First-principles data

Q: What does TASK give for O vacancy with added N near the amorphous Al₂O₃/amorphous InGaZnO₄ interface (d_int = 0.2 Å (in a-InGaZnO₄, from interface #1)) (remark: one site in one model; a metastable level in HSE06; the glass itself may hold the carrier; includes a wider rearrangement of the stack; the same calculation in HSE06 missed its lab check)?
A: The transition level above valence band of amorphous InGaZnO4 (+4/+3) is 0.95 eV.

Task: estimate the HISS result for oxygen vacancy near the a-SiO₂/a-InGaZnO₄ interface (layer: amorphous SiO₂, distance from interface 1: 5.6 Å, bonded atoms: 2 Si) (remark: one site in one model; one charge is only metastable; not converged with the cell's size; the same calculation in HSE06 missed its lab check).
Answer: transition level above valence band of amorphous InGaZnO4 (+2/+1) 3.97 eV and transition level above valence band of amorphous InGaZnO4 (+1/0) 4.44 eV